Calculated properties

- cubic NbK2AsO6 in Fm-3m: vdW-DF2 (remark: doubtful: it includes the strain energy of another functional's geometry) ΔHf -1.98 eV atom⁻¹
- Ca2Au4ZnGaIn2 in C222: r2SCAN ΔHf -0.55 eV atom⁻¹
- HfNbVN3 in Cm: PBEsol ΔHf -1.32 eV atom⁻¹
- tetragonal TlRb2PO4 in I-42m: HSE06 ΔHf -1.91 eV atom⁻¹
- Sr3PtO4 in I4/mmm: SOGGA11 ΔHf -1.62 eV atom⁻¹
- hexagonal VZrHf2N4 in P-6m2: PET-MAD-S 1.6 (machine-learned potential) ΔHf -1.70 eV atom⁻¹
- tetragonal IrPtBaGe2 in I-4m2: optPBE-vdW ΔHf -0.65 eV atom⁻¹
- tetragonal AlGa2NP2 in I-4m2: PET-OMAD-S (machine-learned potential) ΔHf -0.35 eV atom⁻¹